Calculated properties

crystal & symmetry & case & functional & calculated bandgap energy [eV] \\
\hline
Lu$_6$In$_2$O & Fm$\bar{3}$m, no. 225 & (001) plane strained biaxially by +2% & AM05 & 0.0 \\
MgCo$_2$Si & Fm$\bar{3}$m, no. 225 & - & DFT-HSE06 & 0.0 \\
HfPt$_6$Ge$_6$ & P6/mmm, no. 191 & - & DFT-r2SCAN & 0.0 \\
Zr$_4$HfTaMo$_2$C$_8$ & C2/m, no. 12 & (001) plane strained biaxially by +1% & DFT-PBEsol & 0.0 \\